Compound, Space group, Theory, Hole mass (harmonic mean over directions) [m_e]
CdGa2SnAs4, I-42m, EV93, 0.068